First-principles data

| compound | system | theory | remark | C 1s binding energy (referenced to the vacuum level of the adsorbate-free surface, calibrated to one measured line) [eV] |
|---|---|---|---|---|
| HfO<sub>2</sub>(001) (monoclinic, clean surface) | C atom (bonded to 3 C and Ru) of intact adsorbed Ru(EtCp)2, surface coverage 0.95 nm⁻² | PBEsol ΔSCF on r2SCAN+rVV10 geometries | its lab check passed, but had no case like this; the surface is metastable, as it has a lower form; partly dissociated, with a bond stretched by over 18%; a bond of the surface opens | 290.74 |